DFT (LDA) predicts that V_{Ta}^× in a sheet of NaTaOCl4 (28-atom cell, from the pure elements) (remark: doubtful: it includes the strain energy of another functional's geometry) has a defect formation energy of 12.96 eV.
MACE-MPA-0 (machine-learned potential) predicts that BaLaSiGe in Cmc21 has a bulk modulus of 37 GPa.
r²SCAN+rVV10 gives triclinic CrGe2F6 in P-1, no. 2 a net moment of 0.44 μB per atom.
HSE12s gives NiCuAl in Cmcm a calculated band gap of 0.00 eV.
DFT-r2SCAN predicts that a (100) film of ZrTiAs (about 8 Å thick) has a density of states within about 0.2 eV of the Fermi level of 0.949 states/eV per atom.
AM05 predicts that the (10-10) surface plane of trigonal Ca2Pd4InSn in P-3m1, no. 164 (11.8 Å film) has a density of states within about 0.2 eV of the Fermi level of 0.507 states/eV per atom.
vdW-DF3-opt1 gives orthorhombic Hf2ZrN in Pnna, no. 52 a density of states within about 0.4 eV of the Fermi level of 0.659 states/eV per atom.
DFT-HSE06 predicts that V_{Ti}^× (site 2 of 4) in tetragonal Ti9NbZn2 in P4/mmm, no. 123 (24-atom cell, from the pure elements) (remark: doubtful: it includes the strain energy of another functional's geometry) has a defect formation energy of 2.29 eV.
MGGAC predicts that tetragonal Mg3HfPd4 in I4/mmm, no. 139 has a density of states within about 0.4 eV of the Fermi level of 0.528 states/eV per atom.
DFT-r2SCAN gives Co_{Hg} in trigonal mercury oxide (HgO) in P3221, no. 154 (16.7% Co) a net spin moment of the cell of 3 μB and a largest spin moment on one atom of 2.550 μB.
DFT-r2SCAN gives the (110) surface of NbAlC in P4/nmm (8.9 Å film) a calculated band gap of 0.00 eV.
SevenNet-0+D3(BJ) (machine-learned potential) predicts that V_{Nb}^× in rhombohedral NaBa3NbO6 in R-3c, no. 167 (44-atom cell, from the pure elements) has a defect formation energy of 14.88 eV.
DFT-r2SCAN predicts that α-polonium has a lattice constant a of 3.337 Å, a density of 9.343 g/cm³, a mean distance to the nearest neighbour of 3.337 Å and a shortest distance between two atoms of 3.337 Å. In experiments on Po (Pm-3m), a = 3.345 Å (α, cubic, 283 K) and the density is 9320 kg/m³ (α-Po, 298 K).
DFT-HSE06 predicts that the (100) surface of LaRu2SiAs in I4mm (6.3 Å film) has a work function of 4.07 eV.
optB88-vdW predicts that the (10-10) surface of Sc2SnN in P63/mmc (14.1 Å film) has a density of states within about 0.2 eV of the Fermi level of 0.577 states/eV per atom.
PBEsol+DMFT gives the (110) surface plane of monoclinic ferrous fluoride (FeF2) in C2/m, no. 12 (3.7 Å film) (remark: not the ground state) a largest lasting moment of a d shell in the paramagnet of 3.920 μB and a largest instantaneous moment of a d shell of 3.943 μB.
DFT-HSE06 predicts that a neutral I vacancy (3-fold site) in EuI2 in Pbca (24-atom cell) (remark: doubtful) has a calculated widest gap near the Fermi level of 2.146 eV.
AM05 predicts that triclinic Al8C2S5O3 in P1, no. 1 (remark: doubtful: it includes the strain energy of another functional's geometry) has an energy of mixing from Al4CO4 and Al4CS4 in the Cmc21 structure of 60.83 meV/atom.
DFT-r2SCAN gives Ru substituting for Si in orthorhombic SiSe2 in Ibam (1 in 12) (remark: doubtful: it includes the strain energy of another functional's geometry) a substitution energy of 2.18 eV.
DFT-r2SCAN gives the (010) surface plane of monoclinic Ge5Si in P21/m, no. 11 (8.0 Å film, hydrogen-capped) a surface energy relative to the bulk and H2 molecules of 0.290 J/m².
DFT-PBEsol gives monoclinic HgIn2PbI3Cl in Cm, no. 8 an energy of formation of -0.64 eV per atom.
DFT-PBEsol predicts that the (110) surface plane of cubic MgPtNiAl in F-43m, no. 216 (12.8 Å film) has a surface energy of 1.41 J/m².
DFT-HSE06 predicts that monoclinic In2Ga5P4As3 in Cm, no. 8 has a calculated widest gap near the Fermi level of 1.523 eV and a calculated gap between filled and empty levels of 1.523 eV.
DFT-PBEsol gives a thin film exposing the (110) face of Sr4Ca3 (about 10 Å thick ({110} on the underlying cubic axes), with Y for the outermost Ca) a mean distance to the nearest neighbour of 3.619 Å, a height between the outermost atoms of 6.612 Å and a distance from a replaced site to the nearest atom of the rest of the film of 3.435 Å.
DFT-PBEsol predicts that V_{In}^× in cubic Hf6In2N in Fm-3m, no. 225 (36-atom cell, from the pure elements) has a defect formation energy of 4.00 eV.
GW (G₀W₀@PBEsol) gives Ca substituting for Ba in Ba2InTaO6 in Fm-3m (12.5% Ca) a calculated widest gap near the Fermi level of 5.870 eV and a calculated gap between filled and empty levels of 5.870 eV.
DFT-r2SCAN predicts that a neutral Au vacancy (site 3 of 5) in Au12AgZn3 in P4/mmm (32-atom cell, from the pure elements) has a defect formation energy of 0.41 eV.
DFT-r2SCAN gives the (100) surface plane of monoclinic Sb5Se5S2 in C2/m, no. 12 (19.7 Å film) a work function of 4.45 eV.
PET-OMat-S (machine-learned potential) gives Br_{B} in AlB2-type tantalum diboride (1 in 16) a substitution energy of 8.78 eV.
PBEsol+DMFT predicts that orthorhombic Pt6Ni5Zn in Immm, no. 71 has a calculated band gap of 0.00 eV.
DFT-HSE06 predicts that monoclinic Cd8Te3Se4S in Cm, no. 8 has a volume of 30.8 Å³ per atom.
DFT-r2SCAN gives orthorhombic Hf3SiC in Cmcm, no. 63 a volume of 16.4 Å³ per atom.